Calculated properties

TaMoC₂ (space group No. 174) by HSE12s -> average DOS within approximately ±0.4 eV of the Fermi level 0.241 states/eV per atom
Pt4Cu5 (space group I4/mmm), (001) surface, 3.8 Å film by DFT (r2SCAN) -> average DOS within approximately ±0.2 eV of the Fermi level 0.896 states/eV per atom
BaCuAs (space group P-6m2) by rev-vdW-DF2 -> average DOS within approximately ±0.4 eV of the Fermi level 0.373 states/eV per atom
La₃Pt₄Ge₂ (010) surface (space group No. 12), 6.5 Å slab by DFT (r2SCAN) -> average DOS within approximately ±0.2 eV of the Fermi level 0.790 states/eV per atom